Computed values

half-Heusler IrHfSb
functional: DFT (PBEsol)
birefringence (ne − no): 0.000

hexagonal Rh3Ta4 (space group P6/mmm, no. 191)
functional: hybrid DFT (HSE06)
remark: doubtful: it includes the strain energy of another functional's geometry
formation energy: -0.5 eV/atom

monoclinic BiIn2LaTe4 (space group P2/m, no. 10), (001) biaxial strain, ε = +2.4%
functional: SCAN
calculated bandgap energy: 0.0 eV

monoclinic CrVNb4C2N4 (space group Cm, no. 8), (100) biaxial strain, ε = +1.5%
functional: PET-OMAD-S (machine-learned potential)
mean atomic volume: 10 Å3/atom

monoclinic PtPdNa4Se4 (space group Cm, no. 8)
functional: DFT (PBEsol)
electron band mass: 0.59 m_e

A15 IrV3 (space group Pm-3n, no. 223), (111) biaxial strain, ε = +3.6%
functional: WC
DOS within ~0.2 eV of EF: 0.747 states/eV per atom

IrPt2Al2 (space group P-3m1), at 5 GPa
functional: vdW-DF3-opt1
DOS within ~0.2 eV of EF: 0.238 states/eV per atom

tetragonal MoTa2Si (space group P42/mmc, no. 131)
functional: DFT (r2SCAN)
DOS within ~0.2 eV of EF: 0.437 states/eV per atom